Compound & Symmetry & Case & Functional & Volume per atom [Å^3/atom] \\
\hline
orthorhombic NbS$_{5}$Ta & Imma & at 1 GPa & PET-OMat-S (machine-learned potential) & 25 \\
tetragonal Co$_{2}$NiSi$_{6}$ & I4/mmm & - & GFN1-xTB (tight binding) & 14 \\